- PbS<sub>2</sub> (10-14) (space group No. 166): r2SCAN+rVV10 γ<sub>surf</sub> 0.47 J/m^2
- Mn<sub>3</sub>Li<sub>2</sub>P<sub>9</sub>O<sub>28</sub> (space group No. 2): r2SCAN+U E<sub>form</sub> -2.37 eV/atom
- Ru<sub>2</sub>HoB<sub>2</sub> (space group No. 70): r2SCAN mass per unit volume 9.14 g/cm³, formation energy ΔE<sub>cp</sub> relative to the most competing phases -29 meV/atom, density of states at the Fermi level 0.25 per eV per atom
- CuRu<sub>3</sub>Ca<sub>2</sub>Ge<sub>4</sub> (space group No. 115): r2SCAN (remark: the magnetic order is undecided) magnetic moment 0.00 μB per atom
- BeZnSe<sub>2</sub> (space group No. 122): r2SCAN mass per unit volume 4.88 g/cm³, formation energy ΔE<sub>cp</sub> relative to the most competing phases 10 meV/atom, cohesive energy of the solid 3.47 eV/atom
- B<sub>2</sub>S<sub>2</sub>O<sub>9</sub> (space group No. 5): r2SCAN+rVV10 magnetic moment 0.00 μB per atom
- Sb3Te2Se2 (space group C2/m): G0W0 from r2SCAN G0W0 electron lifetime at 2 eV 6.0 fs, hot-electron inelastic mean free path at 2 eV calculated with G0W0 3.4 nm, hot-electron inelastic mean free path at 5 eV calculated with G0W0 2.35 nm, quasihole lifetime at 2 eV from one-shot GW 14.8 fs, G0W0 hole inelastic mean free path at 2 eV 7.0 nm
- dolomite CaMgC<sub>2</sub>O<sub>6</sub> (space group No. 148): r2SCAN G 48 GPa, Young's modulus (Y) 123 GPa [observed: shear modulus = 45.7 GPa (dolomite, single crystal, 298 K, isotropic average), Young's modulus = 116.6 GPa (dolomite)]
- orthorhombic SiAs2 (space group Pbam): r2SCAN+D4 mass per unit volume 4.20 g/cm³, formation energy ΔE<sub>cp</sub> relative to the most competing phases -30 meV/atom [observed: density = 4.3 g/cm³]
- Sr3Ag6Cd5 (space group Immm), (123) surface: r2SCAN electron work function 3.30 eV
- Al<sub>4</sub>SrO<sub>7</sub> (space group No. 15): r2SCAN+rVV10 G 52 GPa, Young's modulus (Y) 136 GPa
- Zr5Al2C3 (space group R-3m): r2SCAN E<sub>form</sub> -0.81 eV/atom
- AlZn<sub>2</sub>Cu<sub>3</sub> (100) (space group No. 65): r2SCAN γ<sub>surf</sub> 1.36 J/m^2
- spinel Rh<sub>2</sub>CoO<sub>4</sub>: r2SCAN+U cell volume per atom 11.1 Å^3/atom
- AlZn<sub>11</sub>Y (space group No. 44), spin-orbit: if heavy: r2SCAN phonon-limited resistivity at 300 K along the most conductive direction (r2SCAN, with any spin-orbit correction) 8.61 micro-ohm cm, resistivity anisotropy ρ<sub>max</sub>/ρ<sub>min</sub> (r2SCAN, with any spin-orbit correction) 1.61, phonon contribution to the resistivity at 77 K from Ziman's formula with the r2SCAN functional and any spin-orbit coupling (SOC) correction 2.03 micro-ohm cm, r2SCAN phonon-limited temperature coefficient of resistivity α at 300 K with any correction for spin-orbit coupling 0.355 % per K, Drude relaxation time at 300 K (r2SCAN, with any spin-orbit correction) 12.2 fs, plasma energy ħω_p calculated with r2SCAN, including any SOC shift 5.90 eV
- lead-tin yellow type I (SnPb<sub>2</sub>O<sub>4</sub>) (space group No. 135): derived from AMSET without the carriers' screening of phonons (r2SCAN's bands fitted to HSE06's, with spin-orbit coupling), and from the phonons' Boltzmann equation (r2SCAN) n-type zT_max at 900 K with κ<sub>lat</sub> extrapolated from 300 K 0.2005